Computed values

## Mg2Sn3O8 [C2/m], on the lattice of Mg2Ru3O8
DFT-PBEsol results
theoretical band gap: 3.10 eV

## Na2PdNiO4 [#10], spins parallel
mBEEF results
net magnetization: 0.25 Bohr magnetons per atom

## CdPb4S4Se [#160], on the lattice of MgPb4S4Se
DFT-PBEsol results
remark: doubtful
electron effective mass m*: 0.22 m0

## Zr3SSe2Te3 [#156], on the lattice of Pt3SSe2Te3
r2SCAN+rVV10 results
theoretical band gap: 0.00 eV